Calculated properties

We ran PET-OMat-S (machine-learned potential) on CaPtSiGe2 in I4mm and found that its softest optical mode frequency at q = 0 (negative if unstable) is 96.20 cm-1.